* amorphous Al2O3 with 7.2 F atoms/nm², In atom (in C2H6In; bonded to 2 C, and to 2 F of the surface) of reacted InMe3 (split into C2H6In (on F) and CH3 (on Al)), at a coverage of 0.90/nm²: r2SCAN+rVV10 (remark: one small patch, and a learned potential made the glass; the surface is metastable, as it has a lower form; other products may be lower) minimum In–C bond length 2.12 Å, maximum In–C bond length 2.13 Å, distance from In to the nearest surface F atom 2.20 Å, longest In–F(surf) bond length 2.25 Å, height above the topmost non-hydrogen atom of the adsorbate-free surface 1.3 Å
* (101) face of alpha-cristobalite SiO2 carrying 4.9 hydroxyls per square nanometre as single silanols, In atom (in C2H6InO3; bonded to 2 C, and to O of the surface) of the adsorbed product of the step O-InMe2* + O3 → O-InMe(CH2-OOOH)* (earlier: InMe3 binds at O-H and loses Me as CH4), at a coverage of 0.61/nm²: r2SCAN+rVV10 (remark: the product may have lower forms) minimum In–C bond length 2.13 Å, maximum In–C bond length 2.17 Å, In–O bond length to the surface 2.11 Å, height above the topmost non-hydrogen atom of the adsorbate-free surface 1.3 Å